First-principles data

Task: estimate the MACE-MPA-0 (machine-learned potential) result for ordered Si0.5Sn0.5 (C2/c) (ε_biax = -1% in the (001) plane).
Answer: lowest optical phonon at the zone centre (negative if imaginary) 61.52 cm⁻¹

Q: What does PBEsol give for Li2YBiS4 (C2/m)?
A: The lowest optical phonon at the zone centre (negative if imaginary) is 69.51 cm⁻¹.

Task: estimate the PBEsol result for ordered Cd0.2Hg0.4Zn0.4Te (Imm2) (+2.25% axial strain along [100] at fixed cross-section).
Answer: lowest optical phonon at the zone centre (negative if imaginary) 20.10 cm⁻¹

Q: What does SevenNet-l3i5 (machine-learned potential) give for ordered YSc2.5Ga0.5N4 (P4/mmm) (ε_biax = -1% in the (001) plane)?
A: The lowest optical phonon at the zone centre (negative if imaginary) is -82.28 cm⁻¹.